Simulation summary

r2SCAN+rVV10 run on NH2/NH-terminated β-Si3N4(0001) (6.0 NH2 nm⁻², 6.0 NH nm⁻²), band of the Si-N stretch of NH2 bonded to Si (mixed with the motion of the slab's own bonds; rock of NH2 bonded to Si; 8 modes per cell) at the reacting site after the step N-H* + MoCl5 → N-MoCl4* + HCl, 1.5 nm² supercell (remark: such values missed their lab check in r2SCAN+rVV10; other bonds also changed, which the equation doesn't show; the product may have lower forms) finished: harmonic band position averaged over modes with intensities as weights = 885 cm-1, ν̃_harm with H replaced by ²H = 809 cm-1
HSE run on baddeleyite (ZrO2), Rh_Zr center, charge -2, spin 1/2, about C1 symmetry, nucleus: Zr with 7 O at 1.98 to 2.27 Å, 3.26 Å from the atom with the most spin (remark: hardly checked against measurements for such a metal; this charge is never the stable one; the isotropic part is numerically unsure by about 3 MHz; the isotropic part lacks core polarization) finished: ⁹¹Zr isotropic hyperfine coupling constant = 2.14 MHz
optB88-vdW//rev-vdW-DF2 run on Hf(NH3)I(a) → Hf(NH3)(a) + I(a) on HfN(100)-Hf/N (remark: this method puts whole depositions too far uphill) finished: energy of reaction with all species adsorbed separately = 0.53 eV
B3LYP-D4/C-PCM with 12 explicit outer waters run on aqueous [Ge(C3H2O4)2(OH)2]²⁻ ion, octahedral, singlet, ligand bound by 4 carboxyl O; ligand, in any protonation state: malonate finished: Ge–O(ligand carboxyl) bond distance (mean) = 1.933 angstrom, average Ge–O distance to the hydroxo ligands = 1.845 angstrom, number of H-bonds donated to outer-shell waters = 1, no. of H-bonds accepted from outer H₂O = 9
HSE06 on r2SCAN geometries run on amorphous ternary oxide containing indium and gallium in a mole ratio of 1 to 1, H atom (neighbours Ga at 1.63 Å (which has 2 O), In at 2.14 Å (5 O), In at 2.43 Å (5 O); nearest O at 2.57 and 2.63 Å) at an O vacancy holding one H (charge 0; as H on metal; the missing O was bonded to 3 In and 1 Ga; nearest metals Ga at 1.7 Å, In at 2.2 Å, In at 2.7 Å, In at 2.8 Å and Ga at 3.5 Å) (remark: not checked against measurements; a learned potential made the glass; this form is never the stable one in HSE06) finished: A_iso(¹H) = 125 MHz, ¹H HFCC (smallest-magnitude principal component) = 120 MHz, intermediate-magnitude principal value of the ¹H hyperfine tensor = 123 MHz, ¹H hyperfine coupling tensor principal component (largest in magnitude) = 132 MHz
r2SCAN+rVV10 run on wurtzite AlN with 4.17% of the anions replaced by P, stress: 0, cell: Al48P2N46, polarization reversal path: lowest found without constraints, formula units switched: 48 (remark: not checked against measurements) finished: activation barrier for ferroelectric switching = 93.5 meV per formula unit
r2SCAN+rVV10//rev-vdW-DF2 run on CuI adsorbed on Al-terminated θ-CuAl2(001) precovered with 6.8 CH3 per nm², 1.46 nm² cell (remark: the same calculation in rev-vdW-DF2 missed its lab check on clean surfaces; the surface itself rearranges; the layer rearranges into a higher form than its reference, and a lower one may exist) finished: binding energy to the surface (negative if bound) = -3.19 eV, coverage-induced change in adsorption energy from the clean surface (positive if weaker) = 0.32 eV
harmonic transition-state theory on r2SCAN+rVV10//rev-vdW-DF2 run on loss of one H atom from adsorbed SiH(CH3)3 to the Ir(111) surface, leaving Si(CH3)3* and H*, at a silicon precoverage of 7.8 atoms per nm², 1.03 nm² surface supercell (remark: the same calculation in rev-vdW-DF2 missed its lab check on clean surfaces' barriers; may be too fast, as any rise to the separated fragments isn't counted) finished: log₁₀ of the forward rate constant k_f (s⁻¹) at 200 °C = 10.5, log₁₀ of the forward rate constant k_f (s⁻¹) at 300 °C = 10.7, log₁₀ of the forward rate constant k_f (s⁻¹) at 400 °C = 10.8, reactive sticking coefficient at 300 °C (log10) = -1.3
r2SCAN-D4/SMD//B3LYP-D4 run on H2O(aq) + Sc(OH)2(NHScCl2(H2O))(H2O)(aq) → Sc(OH)2(NH2)(H2O)(aq) + ScCl2(OH)(H2O)(aq), 1 M undissociated species in pure water, implicit solvent only (remark: checked against only a few measurements) finished: Δ_rG(25 °C) = -46.1 kJ mol⁻¹
r²SCAN run on layered hexagonal (held flat) AlN with Sb on 4.17% of the cation sites, stress-free, one quasi-random Al46Sb2N48 cell (remark: not checked against measurements) finished: ΔE vs. wurtzite (B4) = 283.9 meV per formula unit
GGA-PBEsol run on Co (space group P63/mmc), under negative hydrostatic pressure (remark: past the first instability in PBEsol) finished: magnetic moment per 2-atom cell at 20% mean linear strain = 3.84 Bohr magnetons
r2SCAN+rVV10 on rescaled r2SCAN geometries run on NbAl3 (space group I4/mmm), interstitial P diffusion (remark: not checked against measurements) finished: 3D migration energy barrier E_m without zero-point correction = 0.87 eV, energy barrier to diffusion in 3D with zero-point vibrational energy from r2SCAN = 0.85 eV
HSE06 ΔSCF on r2SCAN geometries run on β-Ga2O3 (space group C2/m), In on Ga's site next to a vacancy of Ga, charge -3, on the Ga site with 4 O at 1.84 to 1.87 Å, the Ga site with 4 O at 1.84 to 1.87 Å, the Ga site with 4 O at 1.84 to 1.87 Å and the Ga site with 6 O at 1.94 to 2.08 Å, atom: In with 6 O at 2.08 to 2.24 Å, part of the defect (remark: such values missed their lab check, which had only other elements) finished: In 3d core-level shift with respect to In_Ga in the 0 charge state = -0.65 eV
r2SCAN-D4/SMD//B3LYP-D4 run on aqueous cleavage of the Si-O bond of SiF-O at a corner of the prism Si6O9, on the edge between its two triangles, whose other corners bear H (a cluster model of SiO2) by F⁻, microsolvated by 3 extra waters, 1 mol/L etchant, associative route (remark: this method missed its lab check) finished: ΔG of the reactant complex vs. separated reactants (25 °C) = 25.6 kJ mol⁻¹, relative Gibbs energy of TS1 (Si-F formation, 25 °C, separated reactants taken as zero) = 34.7 kJ mol⁻¹, Gibbs free energy of the first intermediate (adduct) relative to the separated reactants at 25 °C = -3.8 kJ mol⁻¹, relative free energy of TS2 at 25 °C (Si-O bond formation, separated reactants taken as zero) = 8.6 kJ mol⁻¹, Gibbs energy ΔG of the 2nd intermediate (addition complex) relative to the infinitely separated reactants at 25 °C = 0.6 kJ mol⁻¹, Gibbs energy ΔG at 25 °C of the third TS referenced to the separated reactants (Si–O bond rupture accompanied by 3 hydrogen transfers) = 35.7 kJ mol⁻¹
RPBE run on As dangling bond (back-bonded to two Ga) near the Al2O3/As-terminated GaAs(001) interface, 0.7 Å into the GaAs from interface 1, the upper As-terminated (001) face of GaAs against Al2O3, total charge 0, reaction: among the atoms of As-H + HF, a step that breaks As-H and F-H and forms As-As and H-H (remark: one path at one site in one model; the start was held apart, and is no minimum; not checked against measurements) finished: ΔE_IS relative to a lone neutral passivated DB and HF gas = 0.43 eV
r²SCAN run on amorphous 1:3:6 indium-gallium-zinc oxide, O atom (bonded to 3 Ga; to 3 Ga and 1 Zn without the defect; 2.32 Å from the defect) at an O vacancy holding one H (charge +1; as H on metal; the missing O was bonded to 1 Ga and 3 Zn; nearest metals Zn at 1.6 Å, Ga at 2.3 Å, Zn at 2.5 Å, Ga at 3.0 Å and Zn at 3.2 Å) (remark: not checked against measurements; a learned potential made the glass; without the cell's charged background, about 0.2 eV higher per unit of positive charge; with the core hole its sign may differ) finished: O 1s binding energy shift in the initial-state approximation, relative to the O mean in the pristine film = 0.88 eV, O 1s binding energy shift in the initial-state approximation, relative to the same atom without the defect = 0.01 eV
LAK with a full core hole on r2SCAN geometries run on amorphous ternary oxide containing indium and gallium in a mole ratio of 2 to 1, O atom (neighbours In at 2.08 Å (which has 5 O), In at 2.15 Å (5 O), In at 2.15 Å (5 O), In at 2.42 Å (6 O)), defect-free, melt-quenched sample 1, broadened by 1 eV, energy scale aligned to the experimental peak of ZnO (remark: not checked against measurements; a learned potential made the glass) finished: peak absorption cross section at the oxygen K edge (1st peak out of 3) = 1.24 Mb, O K-edge absorption cross section at the 2nd of 3 peaks = 0.67 Mb, maximum cross-section of the 3rd of 3 peaks in the O K-edge absorption spectrum = 0.39 Mb
r²SCAN run on Mo3Si (space group Pm-3n), K_Mo center (remark: not checked against measurements) finished: solution energy of K relative to bulk K and bulk Mo = 6.65 eV
GGA-PBEsol run on La,Si-codoped polar orthorhombic (Pca2_1) HfO2 with La on 12.5% and Si on 6.25% of the cation sites and compensating vacancies on 3.12% of the O sites, unstressed, one Hf26La4Si2O62 special quasi-random structure, single-domain, long axis labelled 1, positive 3 along the polarization relative to the fluorite parent phase (remark: not checked against measurements) finished: elastic constant C11 = 289 GPa, elastic constant C22 = 332 GPa, elastic constant C33 = 319 GPa, elastic constant C23 = 127 GPa, elastic constant C13 = 100 GPa, elastic constant C12 = 133 GPa
ωB97M-V//r2SCAN+rVV10 run on (0001) surface of InN, hydrogen-terminated away from the reaction site, reaction GeH4(g) + NH2* → NH(GeH3)* + H2(g) (exchange with a surface group; the two bonds swap partners) at a surface In atom, H-covered to 0.75 monolayer, next to an H-covered In, 1.30 nm² periodic surface cell (remark: not checked against measurements; the surface rearranged as it relaxed) finished: adsorption energy prior to reaction, negative for binding = -0.58 eV, reaction energy with both reactants and products at infinite separation = 0.33 eV, E(adsorbed products) − E(separated reactants), before desorption = 0.32 eV, desorption energy E_des (gaseous product) = 0.01 eV
binary-encounter-Bethe (BEB) theory on Hartree-Fock orbitals with an ωB97M-V threshold run on gaseous BO2, name: boron dioxide (remark: not checked against measurements) finished: total electron impact ionisation cross-section at 15 eV = 0.114 Å², total electron impact ionisation cross-section at 20 eV = 0.603 Å²
RPBE//r2SCAN+rVV10 run on SiO2(101) surface (α-cristobalite) bearing 4.9 OH/nm² as single silanols, reaction O-Mn(C5H5)* + N2H4 → O-Mn(NHNH2)* + CpH (co-reactant's ligand exchange; following O-H* + MnCp2 → O-Mn(C5H5)* + CpH; the grafted Mn is bonded to one O and one OH of the surface), surface cell area 1.63 nm² (remark: not checked against measurements; other bonds change too; the reference surface isn't in its lowest form) finished: reaction energy with both reactants and products at infinite separation = 0.29 eV, E(adsorbed products) − E(separated reactants), before desorption = 0.09 eV, desorption energy E_des (gaseous product) = 0.20 eV
HSE06-D3(BJ)//r2SCAN+rVV10 run on bare (110) face of AlAs, reaction Sb2(g) → Sb2* (adsorption of a growth species), 1.36 nm² surface cell (remark: not checked against measurements) finished: adsorption energy (negative if bound) = -2.43 eV
ωB97M-V//ωB97X-D3(BJ) run on gas-phase dissociation BMe2(hfac)⁺ → BMe2 + hfac⁺ (rearranged), hfac: hexafluoroacetylacetonato (remark: not checked against measurements) finished: fragmentation energy at 0 K = 6.60 eV